DFT results

A disordered solid solution of ScMg0.5Al0.5 [#221] was studied in r2SCAN, where its average Sc–Mg nearest-neighbor distance equals 3.04 Å and its average Sc–Al nearest-neighbor distance equals 2.98 Å.